ScZnGeP (space group P4/nmm), wavelength: 1550, thickness: 10 / PBEsol / C*ab 1 / solar absorptivity of a planar surface 41 % / daylight transmittance at a film thickness of 10 nm 17 % / hyperbolic bandwidth 0.00 eV / reflectance contrast between polarisations at 1550 nm 18 points
Lu2InC (space group P63/mmc), wavelength: 633, thickness: 10 / PBEsol / C*ab 14 / solar absorptivity of a planar surface 46 % / daylight transmittance at a film thickness of 10 nm 39 % / hyperbolic bandwidth 0.00 eV / reflectance contrast between polarisations at 633 nm 16 points
In₄Sn (space group P3m1), wavelength: 633, thickness: 10 / PBEsol / C*ab 0.00 / solar absorptivity of a planar surface 9 % / daylight transmittance at a film thickness of 10 nm 14 % / hyperbolic bandwidth 0.00 eV / reflectance contrast between polarisations at 633 nm 0 points / volume-normalized absorption cross-section of a small spherical particle in water, averaged over λ = 400–700 nm 3.3 μm² per μm³
SrBi2Sb (space group P4/mmm), wavelength: 633, thickness: 10 / PBEsol / C*ab 3 / solar absorptivity of a planar surface 23 % / daylight transmittance at a film thickness of 10 nm 24 % / hyperbolic bandwidth 0.00 eV / reflectance contrast between polarisations at 633 nm 2 points
Sc₂TcAu (space group Fm3̄m), wavelength: 633, thickness: 10 / r²SCAN / C*ab 3 / solar absorptivity of a planar surface 38 % / daylight transmittance at a film thickness of 10 nm 28 % / hyperbolic bandwidth 0.00 eV / reflectance contrast between polarisations at 633 nm 0 points / volume-normalized absorption cross-section of a small spherical particle in water, averaged over λ = 400–700 nm 17.0 μm² per μm³
Sr₆MgCd (space group P4/mmm), wavelength: 633, thickness: 10 / r²SCAN / C*ab 14 / solar absorptivity of a planar surface 32 % / daylight transmittance at a film thickness of 10 nm 62 % / hyperbolic bandwidth 0.00 eV / reflectance contrast between polarisations at 633 nm 5 points
Ga₇Al (space group Pm), wavelength: 633, thickness: 10 / r²SCAN+rVV10 / C*ab 7 / solar absorptivity of a planar surface 32 % / T_vis (10 nm film) 7 % / hyperbolic bandwidth 0.04 eV
Na4AuCd (space group I422), wavelength: 633, thickness: 10 / PBEsol / C*ab 11 / solar absorptivity of a planar surface 22 % / daylight transmittance at a film thickness of 10 nm 64 % / hyperbolic bandwidth 0.00 eV / reflectance contrast between polarisations at 633 nm 20 points
NiGaSi (space group F-43m), wavelength: 532, thickness: 10 / PBE / C*ab 18 / solar absorptivity of a planar surface 35 % / T_vis (10 nm film) 23 % / hyperbolic bandwidth 0.00 eV
CaTl₂Pb (space group I4/mmm), wavelength: 633, thickness: 10 / PBEsol / C*ab 3 / solar absorptivity of a planar surface 24 % / daylight transmittance at a film thickness of 10 nm 21 % / hyperbolic bandwidth 0.00 eV / reflectance contrast between polarisations at 633 nm 1 points
PtAlSi (space group F4̄3m), wavelength: 633, thickness: 10 / PBEsol / C*ab 19 / solar absorptivity of a planar surface 35 % / T_vis (10 nm film) 62 % / hyperbolic bandwidth 0.00 eV
CsPd₅BiS₂ (space group P4/mmm), wavelength: 633, thickness: 10 / r²SCAN+rVV10 / C*ab 7 / solar absorptivity of a planar surface 54 % / daylight transmittance at a film thickness of 10 nm 33 % / hyperbolic bandwidth 0.24 eV / reflectance contrast between polarisations at 633 nm 26 points